Calculated properties

tetragonal chromium aluminum germanide (Cr3Al2Ge4) (space group I4/mmm, No. 139), (001) facet; DFT (r2SCAN); surface formation energy: 0.3 J m⁻²
monoclinic ordered SnTe0.5Se0.5 (space group P2_1, No. 4); r2SCAN+rVV10; cell volume per atom: 30 A^3/atom
orthorhombic barium tantalum oxide (BaTa3O8) (space group Cmmm, No. 65); DFT (r2SCAN); lowest plasma energy ħω_p over all polarisations: 0.93 eV; second-highest principal plasma energy divided by the highest: 0.39; fraction of incident solar radiation absorbed by a flat surface: 67 %; visible light transmittance of a film 10 nm thick: 97 %; plasmonic quality factor −ε_1/ε_2 at 633 nm: 0.00; reflectance (633 nm): 6 %
hexagonal HfRuP, spin-orbit: if heavy; Eliashberg theory (on r2SCAN's linear response, with PBEsol's spin-orbit correction); isotropic Eliashberg T_c (r2SCAN, SOC-corrected where applicable): 16.2 K; anisotropic Eliashberg Tc with the r2SCAN functional (incl. SOC correction, if any): 17.5 K; r2SCAN e-ph coupling parameter λ (incl. SOC correction, if any): 1.51; Allen-Dynes logarithmic average frequency ω_ln (r2SCAN, any SOC correction included): 12.8 meV; electronic heat capacity coefficient calculated with r2SCAN, after any correction for spin-orbit interaction: 12.82 mJ/(mol K²); defect-free London length λ_L calculated with r2SCAN, including the spin-orbit correction if any: 104 nm
TlCuHfTe3 (space group Pnma); r2SCAN+rVV10; mass per unit volume: 7.99 g/cm³; formation energy ΔE_cp relative to the most competing phases: -3 meV/atom; cohesive energy per atom: 4.07 eV per atom
rhombohedral copper beryllium cobalt oxide (CuBe2CoO4) (space group R-3m, No. 166); r2SCAN+U; average sound velocity v_m: 5.00 km s⁻¹; maximum sound velocity over all directions: 10.06 km s⁻¹; slowest speed of sound in any crystal direction: 3.46 km s⁻¹; Z_ac (polycrystalline): 42.5 MRayl; κ_min (Cahill, 300 K): 1.65 W m-1 K-1
trigonal Zn4SiO6 (space group P3, No. 143), temperature: 300, bands: hse06, carriers: electrons, doping: 19; phonons at Γ and the response to a field (r2SCAN); DC dielectric constant specified in the AMSET settings: 8.1; effective POP energy: 50 meV
trigonal Sc4MgB4N3 (space group P-3m1, No. 164); DFT (r2SCAN); mass per unit volume: 3.78 g/cm³; formation energy ΔE_cp relative to the most competing phases: 47 meV/atom; cohesive energy per atom: 6.06 eV per atom; Fermi-level density of states: 0.14 per eV per atom
Zn3SeS2 (space group Cc); ensemble Monte Carlo (on r2SCAN's valleys corrected by HSE06); electron ⟨v⟩ over the first 50 nm travelled at F = 100 kV/cm: 2.52 10⁷ cm/s; electron drift velocity at 100 kV/cm: 1.23 10⁷ cm/s
monoclinic lead tin selenide (PbSnSe2) (space group P2_1/c, No. 14); r2SCAN+rVV10; cell volume per atom: 28 A^3/atom
LaInO3 (space group R-3), (2-1-16) surface; DFT (r2SCAN); surface formation energy: 1.0 J m⁻²
rhombohedral HfNbONS2 (space group R3m, No. 160); HSE06, on the structure from r2SCAN+rVV10; high-frequency dielectric constant (HSE06): 8.32
monoclinic sodium cadmium phosphide (Na4CdP2) (space group P2_1/m, No. 11); G0W0@r2SCAN (with r2SCAN's spin-orbit coupling added); calculated minimum direct band gap (G0W0+SOC): 1.14 eV; calculated offset of the smallest direct gap above the band gap in G0W0 with SOC: 0.00 eV
rhombohedral Si2B3O6N (space group R32, No. 155); DFT (r2SCAN); bulk modulus K: 34 GPa
trigonal calcium yttrium sulfide (Ca2YS3) (space group P-3m1, No. 164); DFT (r2SCAN); calculated band-gap energy: 0.0 eV
tetragonal rubidium copper osmium oxide (Rb2CuOsO6) (space group I4/mmm, No. 139); r2SCAN+U; shear modulus: 41 GPa
orthorhombic Ag2B4O7 (space group Fdd2, No. 43), temperature: 300; DFT (r2SCAN); κ_ph ∥ c (300 K, BTE, r2SCAN): 0.65 W m-1 K-1
LiGa2Al3O8 (space group P4332), (100) surface; DFT (r2SCAN) (remark: may be polar); surface formation energy: 2.3 J m⁻²
monoclinic rubidium indium antimonide (Rb8In27Sb19) (space group C2, No. 5); r2SCAN+rVV10; heat of formation: -0.3 eV per atom
orthorhombic Na-Bi compound Na4Bi3 (space group Immm, No. 71); DFT (r2SCAN); reflectance difference between polarizations at 633 nm: 73 points
trigonal Li-Pd-Ga compound LiPdGa (space group P-3m1, No. 164); DFT (r2SCAN); shear modulus: 36 GPa; modulus of elasticity in tension: 96 GPa
tetragonal Ca2LuO2N (space group I4/mmm, No. 139), temperature: 300, grain: 20; DFT (r2SCAN); max. principal κ_L (300 K, BTE, r2SCAN): 14.70 W m-1 K-1; isotope-pure κ_ph at T = 300 K, averaged over directions (BTE, r2SCAN): 12.66 W m-1 K-1; relative weight of four-phonon processes in the scattering of heat-conducting phonons at 300 K (r2SCAN Boltzmann transport): 13.0 %; phonon mean free path at 50% cumulative lattice thermal conductivity at 300 K (BTE, r2SCAN): 61.0 nm; phononic thermal conductivity κ_ph parallel to the crystallographic a axis at 300 K from the BTE at the r2SCAN level: 14.70 W m-1 K-1; lattice thermal conductivity along the b axis at 300 K (BTE, r2SCAN): 14.70 W m-1 K-1
MgAuSb (space group F-43m); DFT (r2SCAN); mass per unit volume: 8.40 g/cm³; formation energy ΔE_cp relative to the most competing phases: -70 meV/atom; cohesive energy per atom: 3.03 eV per atom; Fermi-level density of states: 0.13 per eV per atom
cubic barium aluminum nitride (Ba3Al3N5) (space group P2_13, No. 198); DFT (r2SCAN); bulk modulus K: 73 GPa